cubic Ir(110) on top of cubic Co<sub>2</sub>MnSi(110)
functional: r2SCAN+rVV10
separation work: 5.24 J/m²
minimum distance across the interface d<sub>min</sub>: 2.44 Å
work function of the film minus that of the substrate: 0.144 eV